Computed values

PBEsol gives Ti2Ni3 (I4/mmm, tetragonal) a calculated band-gap energy of 0.0 eV.